C4H2N3S2 (P-1) | r2SCAN+rVV10 | mean C Bader volume: 8.5 Å^3 | mean H Bader volume: 5.9 Å^3 | mean N Bader volume: 15.0 Å^3 | mean S Bader volume: 20.2 Å^3
triclinic CaYbC2Br (P-1) | r2SCAN | mean Ca Bader volume: 13.6 Å^3 | mean Yb Bader volume: 16.3 Å^3 | mean C Bader volume: 16.3 Å^3 | mean Br Bader volume: 35.3 Å^3
orthorhombic MnFeZn2 (Cmmm) | r2SCAN | mean Mn Bader volume: 12.3 Å^3 | mean Fe Bader volume: 13.0 Å^3 | mean Zn Bader volume: 13.5 Å^3
L11 PdAg (R-3m) | r2SCAN | mean Pd Bader volume: 16.3 Å^3 | mean Ag Bader volume: 15.6 Å^3
MgMnPt2 (Cmmm) | r2SCAN | mean Mg Bader volume: 5.0 Å^3 | mean Mn Bader volume: 10.6 Å^3 | mean Pt Bader volume: 22.4 Å^3
orthorhombic Mn2Pd3Pt7 (Fmmm) | r2SCAN | mean Mn Bader volume: 10.0 Å^3 | mean Pd Bader volume: 14.4 Å^3 | mean Pt Bader volume: 16.8 Å^3
Zr12TiZn3 (P4/mmm) | r2SCAN | mean Zr Bader volume: 20.6 Å^3 | mean Ti Bader volume: 17.8 Å^3 | mean Zn Bader volume: 23.1 Å^3
orthorhombic CuTa2O6 (Pmmm) | r2SCAN+U | mean Cu Bader volume: 9.4 Å^3 | mean Ta Bader volume: 9.0 Å^3 | mean O Bader volume: 13.1 Å^3